According to r2SCAN+rVV10, the (10-10) surface of Rb3CuSe2 (R-3c) has a surface energy per unit area of 0.4 J m-2.

According to DFT (r2SCAN), the (011) surface of Co4Ir5 (Immm) has a surface energy per unit area of 2.1 J m-2.

At the r2SCAN+rVV10 level, the (111) monoclinic double perovskite Sr2YNbO6 surface shows a surface energy per unit area of 1.4 J m-2.

According to r2SCAN+rVV10, the (40-1) surface of Tl5Hg2Te5 (C2/m) has a surface energy per unit area of 0.3 J m-2.